At the r2SCAN level, CoGaSn2Te in P4/mmm shows a ΔHf of -0.04 eV per atom.
According to r2SCAN, Nb5Si3 in I4/mcm has an optical dielectric constant (real part, 633 nm) of 0.38 and an Im(ε) at 633 nm of 21.
At the r2SCAN level, BaGaAsO in P63mc shows a basal-plane hole effective mass of 0.43 m_0 and a mh* (∥ c) of 3.4 m_0.
According to r2SCAN, Ca2LaYS4 in P2/m has a product of resistivity and electron mean free path along the least favourable axis of 26.4 ×10⁻¹⁶ Ω m².